First-principles data

r²SCAN+rVV10 gives K2EuGeSe5 in P21/c an energy above hull (E_hull) of 17 meV atom⁻¹, an E_coh per atom of 3.63 eV/atom and a calculated density of 4.53 g/cm^3. Experiment gives it a density of 4.404 g/cm³ (monoclinic, 167 K, calculated from X-ray cell).